DFT results

At the r2SCAN level, Ca₂EuO₃ in P-3m1, no. 164 (remark: the magnetic order is undecided) shows a largest atomic moment of 6.63 μB, a magnetisation of 0.00 T, a size of the spin polarisation at Fermi level of 0.0 % and a lead of parallel spins over the best other order of 0.0 meV per magnetic atom.
According to r2SCAN+U, Ca₂Fe₃O₈ in P-1, no. 2 has a largest atomic moment of 3.32 μB, a magnetisation of 0.00 T and a lead of parallel spins over the best other order of -100 meV per magnetic atom.
At the r2SCAN+U level, Cs₂ZnMnF₆ in P4/mmm, no. 123 shows a largest atomic moment of 4.29 μB, a magnetisation of 0.00 T and a lead of parallel spins over the best other order of -9 meV per magnetic atom.
At the r2SCAN level, LiGdScAl in F-43m shows a largest atomic moment of 7.33 μB, a magnetisation of 0.00 T, a size of the spin polarisation at Fermi level of 0.0 % and a lead of parallel spins over the best other order of -33.3 meV per magnetic atom.
According to r2SCAN, Ti₃CrC₄ in Pm-3m, no. 221 has a largest atomic moment of 1.80 μB, a magnetisation of 0.00 T, a size of the spin polarisation at Fermi level of 0.0 % and a lead of parallel spins over the best other order of -181.9 meV per magnetic atom.
According to r2SCAN, Eu₂(CN₂)Cl₂ in C2/m, no. 12 has a largest atomic moment of 6.78 μB, a magnetisation of 1.14 T and a lead of parallel spins over the best other order of 1 meV per magnetic atom.
At the r2SCAN+U level, CrGeNbO₆ in P4₂nm, no. 102 shows a largest atomic moment of 2.41 μB, a magnetisation of 0.00 T and a lead of parallel spins over the best other order of -4.2 meV per magnetic atom.
According to r2SCAN+U, NiPdF6 in Fm-3m has a largest atomic moment of 1.69 μB, a magnetisation of 0.00 T and a lead of parallel spins over the best other order of -28 meV per magnetic atom. Experimentally, NiPdF6 (LiSbF6 type, R-3) has a saturation moment per atom of 0.177 μB (4.2 K, magnetization vs 1/H).